First-principles data

* CsSb₄O₆Cl [P6/mmm]: r²SCAN+rVV10 ΔEf -1.5 eV per atom